Compound	Space group	System	Functional	Remark	Result
hydroxylated (101) face of α-cristobalite SiO₂ with 4.9 OH nm⁻² present as single silanols	-	band of the torsion of CH3 bonded to N (mixed with the skeletal bend at N bonded to two C and Si; one mode per cell) at the reacting site after the step Hf-O-H* + SiH(NMe2)3 → Hf-O-SiH(NMe2)2* + HNMe2 (earlier: HfCl4 binds at O-H and loses Cl as HCl, then H2O replaces the grafted group's Cl with OH, releasing HCl (three times)), 1.6 nm² per periodic cell	r2SCAN+rVV10	the product may have lower forms	share of the named motion in the band 43 %
titanium diboride	P6/mmm, #191	N at a vacancy trap on the B sublattice, N 3-fold coordinated to B, vacancy creation included, N from NH₃ precursor giving off H₂, B removed to its elemental phase	r²SCAN	not checked against measurements	solution energy (without zero-point energy) 4.01 eV; solution energy (with zero-point energy) 3.57 eV
bare In0.5Ga0.5As(110)	-	C atom (in CH3; bonded to 3 H, and to Ga of the surface) of reacted GaMe3 (split into C2H6Ga (on As) and CH3 (on Ga)), coverage 0.69 per nm²	r2SCAN+rVV10	the alloy is an ordered stand-in; other products may be lower	bond length C-H 1.09 Å; bond length C-Ga (to the surface) 1.97 Å; height above the adsorbate-free surface's top heavy atom 1.4 Å
reaction 5 HfBr4(g) + 8 SiHCl3(g) + 10 H2(g) → Hf5Si4(s) + 4 SiCl4(g) + 20 HBr(g) + 8 HCl(g)	-	-	rev-vdW-DF2	this method missed its lab check, putting depositions too far uphill	electronic reaction energy 26.30 eV; reaction free energy with each gas at 1 bar (200 °C) 20.54 eV; reaction free energy with each gas at 1 bar (300 °C) 19.41 eV; reaction free energy with each gas at 1 bar (400 °C) 18.30 eV
protonolysis reaction BH(CH₃)₂(g) + H₂(g) → BH₂CH₃(g) + CH₄(g)	-	-	PW6B95-D3(BJ)//ωB97X-D3(BJ)	-	reaction enthalpy at 298 K -3.4 kJ/mol
β-silicon carbide	-	Mg_Si defect, 3C polytype, charge -1, spin 1/2, about C3v symmetry, nucleus: C with 3 Si at 1.86 Å and 1 Mg at 2.20 Å, with the most spin	r2SCAN on HSE06 geometries	in a test radical the isotropic part was over 25% off the all-electron value	isotropic ¹³C hyperfine coupling a 85.2 MHz; axial ¹³C hyperfine coupling b (A∥ = a + 2b) 51.4 MHz
amorphous HfO₂ with 6.7×10¹⁴ OH/cm²	-	reaction O-AlMe2* + H2O → O-AlMe(OH)* + CH4 (co-reactant's ligand exchange; following O-H* + AlMe3 → O-AlMe2* + CH4; the grafted Al is bonded to one O and one OH of the surface), in-plane supercell area 1.19 nm²	RPBE//r2SCAN+rVV10	r2SCAN+rVV10 missed its lab check on barriers; a higher saddle may lie on the way; one patch of a glass that a learned potential made; other bonds change too; the barrier may be largely the molecule's release from another site	reverse barrier (largest rise from a minimum to a saddle) 1.37 eV
interstitial C near the interface of SiO2 on the polar faces of 4H-SiC (model 3)	-	5.0 Å into the amorphous SiO2 from interface 2, the C face, (000-1), of 4H-SiC against SiO2, bonded to 1 O + 1 Si at charge +2, bonded to 1 O + 2 Si at charge -2	HSE	one site in one model	net spin moment (charge state +1) 1 μB; length of the C atom's shortest bond, to O (charge state +1) 1.168 Å; intrinsic atomic orbital (IAO) charge of the C atom (charge state +1) -0.03 e; largest Hirshfeld spin of one atom, on O (charge state +1) 0.41 μB